{"compound": "Cu3TeSe2", "space_group": "Imm2", "system": "(021) surface plane", "method": "r2SCAN", "surface energy σ [J/m^2]": 0.33}
{"compound": "Pb4Bi3", "space_group": "P6_3/m", "system": "(20-21) surface plane", "method": "r2SCAN+rVV10", "remark": "perhaps lowered by a distortion", "surface energy σ [J/m^2]": 0.47}
{"compound": "LuCu6Ta7O22", "space_group": "C2", "system": "(010) surface", "method": "r2SCAN+U", "surface energy σ [J/m^2]": 1.25}
{"compound": "MoTc2Si", "space_group": "P4_2/mmc", "system": "(110) surface plane", "method": "r2SCAN", "surface energy σ [J/m^2]": 2.38}
{"compound": "ThCuPSe", "space_group": "P3m1", "system": "(10-13) surface", "method": "r2SCAN", "remark": "may be polar", "surface energy σ [J/m^2]": 0.55}
{"compound": "MgSnSbAs", "space_group": "I2_12_12_1", "system": "(100) surface plane", "method": "r2SCAN", "surface energy σ [J/m^2]": 0.60}
{"compound": "PtPaSe", "space_group": "P4/nmm", "system": "(001) surface plane", "method": "LDA", "surface energy σ [J/m^2]": 0.59}
{"compound": "SiPF7", "space_group": "R3m", "system": "(11-23) surface plane", "method": "r2SCAN+rVV10", "surface energy σ [J/m^2]": 0.10}
{"compound": "SiO2", "space_group": "Cc", "system": "(10-1) surface plane", "method": "r2SCAN", "remark": "may be polar", "surface energy σ [J/m^2]": 1.53, "measured": "SiO2 (phase not stated): mean surface energy = 0.307 J/m² (silica)"}
{"compound": "Sc2WC2N", "space_group": "P6_3/mmc", "system": "(20-23) surface plane", "method": "r2SCAN", "surface energy σ [J/m^2]": 2.20}
{"compound": "RhGa5", "space_group": "I4/mcm", "system": "(100) surface plane", "method": "r2SCAN", "surface energy σ [J/m^2]": 0.95}
{"compound": "CuSbS2", "space_group": "C2/c", "system": "(102) surface plane", "method": "r2SCAN+rVV10", "surface energy σ [J/m^2]": 0.36}
{"compound": "Ti2CO", "space_group": "R-3m", "system": "(0001) surface plane", "method": "r2SCAN", "surface energy σ [J/m^2]": 1.73}
{"compound": "KZnN", "space_group": "P6_3/mmc", "system": "(11-20) surface plane", "method": "r2SCAN", "surface energy σ [J/m^2]": 0.32}
{"compound": "PtPHSe", "space_group": "Pc", "system": "(101) surface", "method": "r2SCAN", "remark": "may be polar", "surface energy σ [J/m^2]": 0.67}
{"compound": "Cr5C4N", "space_group": "Amm2", "system": "(053) surface, no spin", "method": "r2SCAN", "surface energy σ [J/m^2]": 3.77}
{"compound": "Ge3AsP3", "space_group": "Pnma", "system": "(100) surface", "method": "r2SCAN", "surface energy σ [J/m^2]": 0.33}
{"compound": "Zr2BeSi2As2", "space_group": "P-4m2", "system": "(111) surface", "method": "PBEsol", "surface energy σ [J/m^2]": 1.54}
{"compound": "ScPd5As", "space_group": "P4/mmm", "system": "(001) surface", "method": "r2SCAN", "surface energy σ [J/m^2]": 1.25}
{"compound": "PtSnSe", "space_group": "Pca2_1", "system": "(010) surface plane", "method": "r2SCAN+rVV10", "surface energy σ [J/m^2]": 0.80}
{"compound": "ZrPt3", "space_group": "R-3m", "system": "(01-12) surface plane", "method": "r2SCAN+rVV10", "surface energy σ [J/m^2]": 2.51}
{"compound": "Lu2AsTe", "space_group": "R-3m", "system": "(10-17) surface", "method": "r2SCAN+rVV10", "surface energy σ [J/m^2]": 0.99}
{"compound": "ZnTiN2", "space_group": "Pna21", "system": "(010) surface", "method": "r2SCAN", "surface energy σ [J/m^2]": 1.79}
{"compound": "Pb3Bi2Te6", "space_group": "Fddd", "system": "(123) surface plane", "method": "r2SCAN+rVV10", "surface energy σ [J/m^2]": 0.38}